Relaxed structures from a DFT study of CH2NH adsorbed on Al-terminated NiAl(100)

They can include metastable forms and reference structures, such as a clean host or a free molecule. Learned potentials proposed many of the starting structures, and made any amorphous part.

A slab (Al48CH3NNi36), relaxed in rev-vdW-DF2 with the first 48 atoms held:
89
Lattice="10.3862 0 0 -3.9947 9.5872 0 0 0 25" pbc="T T F"
Al 1.997 0.4 6
Al 5.992 1.198 6
Al -0.399 1.997 6
Al 3.595 2.796 6
Al 7.59 3.595 6
Al 1.198 4.394 6
Al 5.193 5.193 6
Al -1.198 5.992 6
Al 2.796 6.791 6
Al 6.791 7.59 6
Al 0.399 8.389 6
Al 4.394 9.188 6
Ni 0 0 7.44
Ni 3.995 0.799 7.44
Ni 7.989 1.598 7.44
Ni 1.598 2.397 7.44
Ni 5.593 3.196 7.44
Ni -0.799 3.995 7.44
Ni 3.196 4.794 7.44
Ni 7.19 5.593 7.44
Ni 0.799 6.392 7.44
Ni 4.794 7.19 7.44
Ni -1.598 7.989 7.44
Ni 2.397 8.788 7.44
Al 1.997 0.4 8.881
Al 5.992 1.198 8.881
Al -0.399 1.997 8.881
Al 3.595 2.796 8.881
Al 7.59 3.595 8.881
Al 1.198 4.394 8.881
Al 5.193 5.193 8.881
Al -1.198 5.992 8.881
Al 2.796 6.791 8.881
Al 6.791 7.59 8.881
Al 0.399 8.389 8.881
Al 4.394 9.188 8.881
Ni 0 0 10.321
Ni 3.995 0.799 10.321
Ni 7.989 1.598 10.321
Ni 1.598 2.397 10.321
Ni 5.593 3.196 10.321
Ni -0.799 3.995 10.321
Ni 3.196 4.794 10.321
Ni 7.19 5.593 10.321
Ni 0.799 6.392 10.321
Ni 4.794 7.19 10.321
Ni -1.598 7.989 10.321
Ni 2.397 8.788 10.321
Al 1.188 4.392 11.746
Al 5.223 5.194 11.738
Al 2.001 0.429 11.779
Al 5.994 1.151 11.814
Al -0.388 2.009 11.774
Al 3.616 2.748 11.774
Al 7.585 3.585 11.775
Al -1.189 6.01 11.751
Al 2.796 6.807 11.767
Al 6.754 7.597 11.76
Al 0.406 8.425 11.805
Al 4.36 9.171 11.794
Ni 3.229 4.76 13.058
Ni 10.35 0.002 13.212
Ni 8.031 1.609 13.234
Ni 7.25 5.625 13.179
Ni 0.804 6.389 13.196
Ni -1.653 8.04 13.17
Ni 1.646 2.459 13.283
Ni 5.585 3.125 13.289
Ni -0.815 4.04 13.27
Ni 3.982 0.831 13.436
Ni 4.725 7.175 13.352
Ni 2.378 8.64 13.45
Al 5.285 5.17 14.486
Al 1.931 0.414 14.619
Al 6.048 1.157 14.644
Al -0.372 2.011 14.616
Al 7.594 3.61 14.621
Al 1.15 4.418 14.585
Al -1.217 6.06 14.624
Al 6.785 7.595 14.599
Al 4.403 9.205 14.647
Al 3.594 2.914 14.747
Al 2.78 6.539 14.704
Al 0.311 8.328 14.659
N 2.215 5.129 16.064
C 3.136 3.993 16.469
H 1.707 5.499 16.878
H 4.023 4.385 17
H 2.596 3.347 17.184

A slab (Al48CH3NNi36), relaxed in rev-vdW-DF2 with the first 48 atoms held:
89
Lattice="10.3862 0 0 -3.9947 9.5872 0 0 0 25" pbc="T T F"
Al 1.997 0.4 6
Al 5.992 1.198 6
Al -0.399 1.997 6
Al 3.595 2.796 6
Al 7.59 3.595 6
Al 1.198 4.394 6
Al 5.193 5.193 6
Al -1.198 5.992 6
Al 2.796 6.791 6
Al 6.791 7.59 6
Al 0.399 8.389 6
Al 4.394 9.188 6
Ni 0 0 7.44
Ni 3.995 0.799 7.44
Ni 7.989 1.598 7.44
Ni 1.598 2.397 7.44
Ni 5.593 3.196 7.44
Ni -0.799 3.995 7.44
Ni 3.196 4.794 7.44
Ni 7.19 5.593 7.44
Ni 0.799 6.392 7.44
Ni 4.794 7.19 7.44
Ni -1.598 7.989 7.44
Ni 2.397 8.788 7.44
Al 1.997 0.4 8.881
Al 5.992 1.198 8.881
Al -0.399 1.997 8.881
Al 3.595 2.796 8.881
Al 7.59 3.595 8.881
Al 1.198 4.394 8.881
Al 5.193 5.193 8.881
Al -1.198 5.992 8.881
Al 2.796 6.791 8.881
Al 6.791 7.59 8.881
Al 0.399 8.389 8.881
Al 4.394 9.188 8.881
Ni 0 0 10.321
Ni 3.995 0.799 10.321
Ni 7.989 1.598 10.321
Ni 1.598 2.397 10.321
Ni 5.593 3.196 10.321
Ni -0.799 3.995 10.321
Ni 3.196 4.794 10.321
Ni 7.19 5.593 10.321
Ni 0.799 6.392 10.321
Ni 4.794 7.19 10.321
Ni -1.598 7.989 10.321
Ni 2.397 8.788 10.321
Al 1.977 0.434 11.743
Al -1.177 5.952 11.749
Al 6.746 7.595 11.75
Al 0.439 8.384 11.744
Al 6.018 1.185 11.757
Al -0.395 1.995 11.816
Al 3.573 2.815 11.757
Al 7.611 3.58 11.761
Al 1.195 4.397 11.817
Al 5.171 5.207 11.761
Al 2.792 6.794 11.817
Al 4.398 9.186 11.817
Ni -1.605 7.978 12.98
Ni 4.008 0.818 13.143
Ni 5.591 3.194 13.134
Ni 7.187 5.587 13.157
Ni 7.963 1.615 13.28
Ni -0.813 3.999 13.349
Ni 3.222 4.775 13.28
Ni 1.616 2.393 13.351
Ni 0.738 6.44 13.377
Ni 4.803 7.179 13.35
Ni 2.385 8.803 13.353
Ni -3.927 9.55 13.378
Al 2.112 0.328 14.565
Al 5.944 1.247 14.633
Al 3.659 2.771 14.633
Al 7.526 3.623 14.627
Al 5.243 5.145 14.627
Al -1.279 6.043 14.607
Al 6.871 7.535 14.608
Al 0.288 8.467 14.567
Al -0.413 1.985 14.658
Al 1.214 4.409 14.661
Al 2.79 6.772 14.658
Al 4.401 9.208 14.661
N -2.097 7.239 16.002
C -1.277 8.468 16.254
H -2.393 6.795 16.882
H -0.393 8.237 16.886
H -1.831 9.199 16.882
